Simulation summary

LaNiIn5 (P4/mmm)
functional: DFT (r2SCAN)
absolute value of the nuclear quadrupole coupling constant of nickel: 3.73 MHz
highest NQR transition frequency for Ni: 1.86 MHz

MgCo(OH)2Cl2 (P3m1)
functional: r2SCAN+U+rVV10
absolute value of the nuclear quadrupole coupling constant of cobalt: 84.9 MHz
highest NQR transition frequency for Co: 18.2 MHz

TiTa2Ir (P42/mmc)
functional: DFT (r2SCAN)
absolute value of the nuclear quadrupole coupling constant of tantalum: 1503 MHz
highest NQR transition frequency for Ta: 320 MHz

BaZrIr (P4/nmm)
functional: DFT (r2SCAN)
absolute value of the nuclear quadrupole coupling constant of zirconium: 31.4 MHz
highest NQR transition frequency for Zr: 9.42 MHz

Ca2CeVO6 (P2_1/c)
functional: r2SCAN+U
absolute value of the nuclear quadrupole coupling constant of vanadium: 6.36 MHz
highest NQR transition frequency for V: 1.34 MHz

calcium manganese oxide (Imma)
functional: r2SCAN+U
absolute value of the nuclear quadrupole coupling constant of manganese: 2.51 MHz
highest NQR transition frequency for Mn: 0.714 MHz

CsReO2F4 (P-42_1m)
functional: r2SCAN+rVV10
absolute value of the nuclear quadrupole coupling constant of rhenium: 1349 MHz
highest NQR transition frequency for Re: 380 MHz
EFG V_zz (O): 7.57 ×10²¹ V/m²
O-site field-gradient asymmetry parameter: 0.30
absolute value of the nuclear quadrupole coupling constant of oxygen: 4.69 MHz
highest NQR transition frequency for O: 1.38 MHz

Ir2GeAs (Pmc2_1)
functional: DFT (r2SCAN)
absolute value of the nuclear quadrupole coupling constant of arsenic: 73.7 MHz
highest NQR transition frequency for As: 41.9 MHz

Ti2Co2Ga (Immm)
functional: DFT (r2SCAN)
absolute value of the nuclear quadrupole coupling constant of cobalt: 59.7 MHz
highest NQR transition frequency for Co: 12.8 MHz
EFG V_zz (Ga): 12.4 ×10²¹ V/m²
Ga-site field-gradient asymmetry parameter: 0.63
absolute value of the nuclear quadrupole coupling constant of gallium: 51.3 MHz
highest NQR transition frequency for Ga: 27.3 MHz

La2NiPt6B (R-3m)
functional: DFT (r2SCAN)
absolute value of the nuclear quadrupole coupling constant of nickel: 13.0 MHz
highest NQR transition frequency for Ni: 6.49 MHz
EFG V_zz (B): -0.08 ×10²¹ V/m²
B-site field-gradient asymmetry parameter: 0.00
absolute value of the nuclear quadrupole coupling constant of boron: 0.083 MHz
highest NQR transition frequency for B: 0.042 MHz

NaMnSn2Cl8 (P2/m)
functional: r2SCAN+U+rVV10
absolute value of the nuclear quadrupole coupling constant of manganese: 8.45 MHz
highest NQR transition frequency for Mn: 2.39 MHz
EFG V_zz (Sn): 3.42 ×10²¹ V/m²
Sn-site field-gradient asymmetry parameter: 0.81

Sr2Cu3O4Br2 (I4/mmm)
functional: r2SCAN+U
absolute value of the nuclear quadrupole coupling constant of oxygen: 4.85 MHz
highest NQR transition frequency for O: 1.34 MHz
EFG V_zz (Br): 2.40 ×10²¹ V/m²
Br-site field-gradient asymmetry parameter: 0.00
absolute value of the nuclear quadrupole coupling constant of bromine: 17.9 MHz
highest NQR transition frequency for Br: 8.95 MHz

SrLaRh2O6 (Pmn2_1)
functional: DFT (r2SCAN)
absolute value of the nuclear quadrupole coupling constant of lanthanum: 53.8 MHz
highest NQR transition frequency for La: 11.1 MHz
EFG V_zz (Rh): 4.70 ×10²¹ V/m²
Rh-site field-gradient asymmetry parameter: 0.56

NaLi2LaAs2 (P-3m1)
functional: DFT (r2SCAN)
absolute value of the nuclear quadrupole coupling constant of lithium: 0.059 MHz
highest NQR transition frequency for Li: 0.030 MHz
EFG V_zz (La): 0.20 ×10²¹ V/m²
La-site field-gradient asymmetry parameter: 0.00
absolute value of the nuclear quadrupole coupling constant of lanthanum: 0.995 MHz
highest NQR transition frequency for La: 0.213 MHz

Na4SrSb2 (R-3m)
functional: r2SCAN+rVV10
absolute value of the nuclear quadrupole coupling constant of antimony: 27.0 MHz
highest NQR transition frequency for Sb: 8.09 MHz

NbV4In (F-43m)
functional: DFT (r2SCAN)
absolute value of the nuclear quadrupole coupling constant of vanadium: 3.49 MHz
highest NQR transition frequency for V: 0.747 MHz
EFG V_zz (In): -0.03 ×10²¹ V/m²

CaPd4In2Al (R-3m)
functional: DFT (r2SCAN)
absolute value of the nuclear quadrupole coupling constant of indium: 172 MHz
highest NQR transition frequency for In: 28.6 MHz
EFG V_zz (Al): -1.79 ×10²¹ V/m²
Al-site field-gradient asymmetry parameter: 0.00
absolute value of the nuclear quadrupole coupling constant of aluminum: 6.33 MHz
highest NQR transition frequency for Al: 1.90 MHz

LiGdAu2 (P6_3/mmc)
functional: DFT (r2SCAN)
absolute value of the nuclear quadrupole coupling constant of gadolinium: 291 MHz
highest NQR transition frequency for Gd: 146 MHz

Au2ZnSb (R-3m)
functional: DFT (r2SCAN)
absolute value of the nuclear quadrupole coupling constant of antimony: 117 MHz
highest NQR transition frequency for Sb: 35.2 MHz

BaAu2BiSb (P4/nmm)
functional: r2SCAN+rVV10
absolute value of the nuclear quadrupole coupling constant of bismuth: 513 MHz
highest NQR transition frequency for Bi: 85.5 MHz
EFG V_zz (Sb): 2.39 ×10²¹ V/m²
Sb-site field-gradient asymmetry parameter: 0.00
absolute value of the nuclear quadrupole coupling constant of antimony: 31.3 MHz
highest NQR transition frequency for Sb: 9.40 MHz

ordered ScZrSb0.5As0.5 (I4mm)
functional: DFT (r2SCAN)
absolute value of the nuclear quadrupole coupling constant of antimony: 25.2 MHz
highest NQR transition frequency for Sb: 7.55 MHz
EFG V_zz (As): -2.10 ×10²¹ V/m²
As-site field-gradient asymmetry parameter: 0.00
absolute value of the nuclear quadrupole coupling constant of arsenic: 15.8 MHz
highest NQR transition frequency for As: 7.90 MHz

perovskite sodium trifluoromanganate
functional: r2SCAN+U
absolute value of the nuclear quadrupole coupling constant of manganese: 9.14 MHz
highest NQR transition frequency for Mn: 2.73 MHz

LaMn6GaGe5 (Amm2)
functional: DFT (r2SCAN)
absolute value of the nuclear quadrupole coupling constant of gallium: 54.7 MHz
highest NQR transition frequency for Ga: 27.6 MHz

La2RuPd (P4/mmm)
functional: DFT (r2SCAN)
absolute value of the nuclear quadrupole coupling constant of ruthenium: 44.6 MHz
highest NQR transition frequency for Ru: 13.4 MHz
EFG V_zz (Pd): -0.34 ×10²¹ V/m²
Pd-site field-gradient asymmetry parameter: 0.00
absolute value of the nuclear quadrupole coupling constant of palladium: 5.44 MHz
highest NQR transition frequency for Pd: 1.63 MHz

rutile MoO2 (P42/mnm)
functional: r2SCAN+U
absolute value of the nuclear quadrupole coupling constant of oxygen: 0.631 MHz
highest NQR transition frequency for O: 0.182 MHz

CrNiRuRh (Pmmm)
functional: DFT (r2SCAN)
absolute value of the nuclear quadrupole coupling constant of nickel: 8.06 MHz
highest NQR transition frequency for Ni: 4.03 MHz
EFG V_zz (Ru): -3.26 ×10²¹ V/m²
Ru-site field-gradient asymmetry parameter: 0.97
absolute value of the nuclear quadrupole coupling constant of ruthenium: 36.3 MHz
highest NQR transition frequency for Ru: 9.65 MHz

LiAsI4 (C2/c)
functional: r2SCAN+rVV10
absolute value of the nuclear quadrupole coupling constant of arsenic: 49.3 MHz
highest NQR transition frequency for As: 25.5 MHz

Ba2Rh5As4 (Fmmm)
functional: DFT (r2SCAN)
absolute value of the nuclear quadrupole coupling constant of arsenic: 60.5 MHz
highest NQR transition frequency for As: 30.4 MHz

LaCu2Sn2 (C2/m)
functional: DFT (r2SCAN)
absolute value of the nuclear quadrupole coupling constant of copper: 5.08 MHz
highest NQR transition frequency for Cu: 2.78 MHz
EFG V_zz (Sn): 17.3 ×10²¹ V/m²
Sn-site field-gradient asymmetry parameter: 0.66

PdPt4Sb (P-1)
functional: DFT (r2SCAN)
absolute value of the nuclear quadrupole coupling constant of antimony: 141 MHz
highest NQR transition frequency for Sb: 40.6 MHz

dipotassium hexafluorozirconate (C2/c)
functional: DFT (r2SCAN)
absolute value of the nuclear quadrupole coupling constant of zirconium: 44.9 MHz
highest NQR transition frequency for Zr: 12.2 MHz

MnMoSe4 (Cm)
functional: r2SCAN+rVV10
absolute value of the nuclear quadrupole coupling constant of molybdenum: 3.76 MHz
highest NQR transition frequency for Mo: 1.01 MHz